Computed values

## Ru(acac)2* + H* → Ru(acac)* + Hacac* on Ru(0001), Hacac: acetylacetone (enol), acac: acetylacetonate
RPBE//rev-vdW-DF2 results
remark: the saddle is only one stage's, and another may be higher; DFT didn't follow the whole path
activation barrier from reactants adsorbed at infinite separation: 1.21 eV